{"compound": "aqueous Si(SiH3)(NH2)(OH)-SiH3", "system": "before any attack on the bond shown by the dash", "method": "B3LYP-D4/C-PCM", "Si-Si distance (bond to the leaving group) [Å]": 2.347}
{"compound": "second transition state in the aqueous cleavage of the Si-Si bond of SiH2(OH)-SiH2SiH3 (a cluster model of silicon) by water", "system": "3 further explicit waters, in pure water, direct path with no adduct; at this point: 2 H transfers", "method": "B3LYP-D4/C-PCM", "Si-Si distance (bond to the leaving group) [Å]": 4.000, "magnitude of the imaginary frequency [cm-1]": 860}
{"compound": "first intermediate in the aqueous oxidation of the Si-Si bond of Si(SiH3)(OH)2-SiH3 (a cluster model of silicon) by H2O2", "system": "3 further explicit waters, etchant at 1 mol/L, multistep oxidation; at this point: adduct", "method": "B3LYP-D4/C-PCM", "Si-Si distance (bond to the leaving group) [Å]": 2.371}
{"compound": "the third transition state in the aqueous cleavage of the Si-Si bond of Si(OH)3-SiH3 (a cluster model of silicon) by F⁻ with NH4⁺", "system": "3 further explicit waters, etchant at 1 mol/L, its parts already together, associative path; at this point: H transfer", "method": "B3LYP-D4/C-PCM", "Si-Si distance (bond to the leaving group) [Å]": 4.012, "magnitude of the imaginary frequency [cm-1]": 883}
{"compound": "the first transition state in the aqueous oxidation of the Si-Si bond of Si(SiH3)(OH)2-SiH3 (a cluster model of silicon) by H2O2 with HF", "system": "3 further explicit waters, etchant at 1 mol/L, its parts already together, multistep oxidation; at this point: Si-O forms and H transfer", "method": "B3LYP-D4/C-PCM", "Si-Si distance (bond to the leaving group) [Å]": 2.364, "magnitude of the imaginary frequency [cm-1]": 150, "Si-O distance (forming bond) [Å]": 2.121, "angle between the forming bond and the bond to the leaving group [degrees]": 83}
{"compound": "intermediate in the aqueous cleavage of the Si-Si bond of Si(SiH3)(OH)2-SiH3 (a cluster model of silicon) by water (helped by H3PO4)", "system": "3 further explicit waters, etchant at 1 mol/L, direct path with no adduct; at this point: with the bond broken and a new group on the center", "method": "B3LYP-D4/C-PCM", "Si-Si distance (bond to the leaving group) [Å]": 4.105}
{"compound": "the third intermediate in the aqueous cleavage of the Si-Si bond of SiH2-SiH2 in the ring SiH2(SiH2)4 (a cluster model of amorphous silicon) by F⁻", "system": "3 further explicit waters, etchant at 1 mol/L, associative path; at this point: with the bond broken and a new group on the center", "method": "B3LYP-D4/C-PCM", "Si-Si distance (bond to the leaving group) [Å]": 4.783}
{"compound": "transition state of the gas-phase oxidative addition Rh(acac)(cod) + Si2H6 → Rh(SiH3)2(acac)(cod)", "system": "singlet path; acac: acetylacetonate, cod: 1,5-cyclooctadiene", "method": "ωB97X-D3(BJ)", "Si-Si distance (breaking bond) [Å]": 2.38, "Si-Si Mayer bond order (breaking bond)": 0.84, "Rh-Si distance (shorter forming bond) [Å]": 2.76, "Rh-Si Mayer bond order (shorter forming bond)": 0.26, "Rh-Si distance (longer forming bond) [Å]": 2.92, "Rh-Si Mayer bond order (longer forming bond)": 0.18}
{"compound": "first transition state in the aqueous cleavage of the Si-Si bond of Si(OH)3-SiH3 (a cluster model of silicon) by water", "system": "4 further explicit waters, in pure water, associative path; at this point: Si-O forms", "method": "B3LYP-D4/C-PCM", "Si-Si distance (bond to the leaving group) [Å]": 2.340, "magnitude of the imaginary frequency [cm-1]": 90, "Si-O distance (forming bond) [Å]": 2.238, "angle between the forming bond and the bond to the leaving group [degrees]": 79}
{"compound": "second intermediate in the aqueous oxidation of the Si-Si bond of SiH2(OH)-Si(GeH3)3 (a cluster model of SiGe) by H2O2", "system": "3 further explicit waters, etchant at 1 mol/L, multistep oxidation; at this point: adduct", "method": "B3LYP-D4/C-PCM", "Si-Si distance (bond to the leaving group) [Å]": 2.351}
{"compound": "second intermediate in the aqueous cleavage of the Si-Si bond of SiH3-SiH3 (a cluster model of silicon) by OH⁻", "system": "3 further explicit waters, etchant at 1 mol/L, associative path; at this point: with the bond broken and a new group on the center", "method": "B3LYP-D4/C-PCM", "Si-Si distance (bond to the leaving group) [Å]": 4.169, "Si-O distance (new bond) [Å]": 1.660, "angle between the new bond and the bond to the leaving group [degrees]": 44}
{"compound": "first intermediate in the aqueous cleavage of the Si-Si bond of Si(OH)3-SiH3 (a cluster model of silicon) by HF2⁻ with NH4⁺", "system": "3 further explicit waters, etchant at 1 mol/L, its parts already together, associative path; at this point: adduct", "method": "B3LYP-D4/C-PCM", "Si-Si distance (bond to the leaving group) [Å]": 2.357, "Si-F distance (new bond) [Å]": 1.776, "angle between the new bond and the bond to the leaving group [degrees]": 87}
{"compound": "intermediate in the aqueous oxidation of the Si-Si bond of SiH(SiH3)2-SiH3 (a cluster model of silicon) by H2O2 with NH3", "system": "3 further explicit waters, etchant at 1 mol/L, its parts already together, multistep oxidation; at this point: with the bond whole", "method": "B3LYP-D4/C-PCM", "Si-Si distance (bond to the leaving group) [Å]": 2.367}
{"compound": "intermediate in the aqueous oxidation of the Si-Si bond of SiH2F-SiH3 (a cluster model of silicon) by peracetic acid", "system": "3 further explicit waters, etchant at 1 mol/L, multistep oxidation; at this point: adduct", "method": "B3LYP-D4/C-PCM", "Si-Si distance (bond to the leaving group) [Å]": 2.350, "Si-O distance (new bond) [Å]": 2.051, "angle between the new bond and the bond to the leaving group [degrees]": 86}
{"compound": "aqueous species SiH(GeH3)(SiH3)–SiH3", "system": "prior to attack on the bond marked by the dash", "method": "B3LYP-D4/C-PCM", "Si-Si distance (bond to the leaving group) [Å]": 2.345}
{"compound": "first intermediate in the aqueous cleavage of the Si-Si bond of SiH2(OH)-SiH2F (a cluster model of silicon) by OH⁻", "system": "3 further explicit waters, etchant at 1 mol/L, associative path; at this point: adduct", "method": "B3LYP-D4/C-PCM", "Si-Si distance (bond to the leaving group) [Å]": 2.286}